Simulation summary

When tetragonal Fe2S4Sr [I4/m] is calculated with r2SCAN (remark: doubtful), the CBM effective mass is 2.29 m_0.